Formula	Functional	Remark	low-frequency dielectric constant
glassy Zr0.54La0.26Al0.2O1.77	r2SCAN meta-GGA	a learned potential made the glass	21.424